Calculated properties

When a neutral Ba-site vacancy (23-fold site) in MnBa3Ge2O8 (P-3m1, trigonal) (28-site supercell, all Δμ = 0 relative to the elemental phases) is calculated with DFT (PBEsol) (remark: doubtful: the cell's symmetry or starting geometry may have kept it from a lower structure), the defect formation energy is 5.96 eV. We ran r2SCAN+SOC on a neutral Bi-site vacancy in In2PBi (I-42d, tetragonal) (32-site supercell, all Δμ = 0 relative to the elemental phases) (remark: doubtful: it includes the strain energy of another functional's geometry) and found that its defect formation energy is 2.25 eV. When a neutral Pb vacancy (site 1 of 3) in Pb5Sn3Te8 (Cmmm) (32-atom cell, from the pure elements) is calculated with optB86b-vdW (remark: doubtful: it includes the strain energy of another functional's geometry), the defect formation energy is 1.96 eV. When a neutral In-on-Al antisite (site 1 of 4) in InAl3P4 (P-4m2) (32-atom cell, from the pure elements) is calculated with MACE-MPA-0+D3(BJ) (machine-learned potential), the defect formation energy is 0.90 eV. When a neutral Zn-site vacancy in Zn2IrY8 (P-1, triclinic) (33-site supercell, all Δμ = 0 relative to the elemental phases) is calculated with PET-OMat-S (machine-learned potential), the defect formation energy is 1.37 eV. We ran HSE06 hybrid DFT on a neutral Si-site vacancy (site 4 of 4) in Ge7Si4C3 (R3m, rhombohedral) (42-site supercell, all Δμ = 0 relative to the elemental phases) (remark: doubtful: it includes the strain energy of another functional's geometry) and found that its defect formation energy is 2.84 eV. We ran HSE06 hybrid DFT on a neutral Hf-site vacancy in GaHf2N (P6_3/mmc, hexagonal) (32-site supercell, all Δμ = 0 relative to the elemental phases) (remark: doubtful: it includes the strain energy of another functional's geometry) and found that its defect formation energy is 2.82 eV. When neutral antisite Sc on the Ru sublattice in CoRu3Sc2 (R-3m, rhombohedral) (24-site supercell, all Δμ = 0 relative to the elemental phases) is calculated with r2SCAN meta-GGA, the defect formation energy is 0.40 eV. We ran r2SCAN+D3(BJ) on neutral antisite Te on the Se sublattice (site 2 of 3) in In8Te4Se3S (P3m1, trigonal) (48-site supercell, all Δμ = 0 relative to the elemental phases) (remark: doubtful: it includes the strain energy of another functional's geometry) and found that its defect formation energy is 0.28 eV. When neutral O at an interstitial site in GaInNAs (Cm, monoclinic) (32-site supercell, all Δμ = 0 relative to the elemental phases) is calculated with WC (remark: doubtful: it includes the strain energy of another functional's geometry), the defect formation energy is -1.39 eV. When the neutral Ta self-interstitial in TaVCSi (P-3m1, trigonal) (32-site supercell, all Δμ = 0 relative to the elemental phases) is calculated with MS0 (remark: doubtful: it includes the strain energy of another functional's geometry), the defect formation energy is 2.99 eV. We ran r2SCAN meta-GGA on a neutral Ta-site vacancy in Co4TaYB4 (P4/mmm, tetragonal) (40-site supercell, all Δμ = 0 relative to the elemental phases) and found that its defect formation energy is 3.89 eV.